## Ni3CoSn3 (Cm)
PBEsol results
avg. NN distance at the Co site (9 neighbors): 2.644 Å